Simulation summary

Q: What does DFT-PBEsol give for a sheet of Sn3S2Se4 (-0.8% biaxial strain in its plane)?
A: The mean nearest-neighbour (NN) spacing is 2.627 Å, the thickness between the outermost atoms is 3.258 Å, the distance from selenium to the closest atom in its first coordination shell is 2.677 Å and the longest Se bond length in the first coordination shell is 2.704 Å.

Q: What does DFT-PBEsol give for orthorhombic Al3As2Sb (Imm2, no. 44) (+2% strain along [010], no Poisson relaxation)?
A: The mean nearest-neighbour (NN) spacing is 2.512 Å, the distance from arsenic to the closest atom in its first coordination shell is 2.486 Å and the longest As bond length in the first coordination shell is 2.497 Å.

Task: estimate the DFT-PBE result for a sheet of TiPtS2Te2.
Answer: mean nearest-neighbour (NN) spacing 2.479 Å, thickness between the outermost atoms 3.333 Å, unit cell dimension a 3.684 Å, unit-cell edge length b 6.070 Å and average Ti-site bond length (6 nearest neighbors) 2.619 Å

Q: What does DFT-PBEsol give for hexagonal Mn3Sn (P6_3/mmc, no. 194) (+1% biaxial (0001) strain at constant perpendicular cell length)?
A: The mean nearest-neighbour (NN) spacing is 2.508 Å, the distance from manganese to the closest atom in its first coordination shell is 2.439 Å and the longest Mn bond length in the first coordination shell is 2.982 Å.

Q: What does DFT-PBEsol give for orthorhombic HfVTi2O8 (Cmmm, no. 65) (keeping the HfNbTi2O8 lattice)?
A: The mean nearest-neighbour (NN) spacing is 1.970 Å and the average V-site bond length (6 nearest neighbors) is 1.962 Å.

Task: estimate the DFT-PBEsol result for ScRuFe2O6 (R3) (+0.75% shear strain between [0001] and [11-20]).
Answer: mean nearest-neighbour (NN) spacing 1.949 Å, distance from oxygen to the closest atom in its first coordination shell 1.900 Å and longest O bond length in the first coordination shell 2.176 Å

Task: estimate the PBE+D3(BJ) result for monoclinic ZrPtP2Cl2 (Pm, no. 6) (+1% strain along [100], no Poisson relaxation).
Answer: mean nearest-neighbour (NN) spacing 2.395 Å, distance from phosphorus to the closest atom in its first coordination shell 2.294 Å and longest P bond length in the first coordination shell 2.743 Å

Task: estimate the DFT-PBEsol result for orthorhombic Y2Sc5N7 (Immm, no. 71) (+3% shear deformation between [010] and [001]).
Answer: mean nearest-neighbour (NN) spacing 2.254 Å, distance from scandium to the closest atom in its first coordination shell 2.218 Å and longest Sc bond length in the first coordination shell 2.326 Å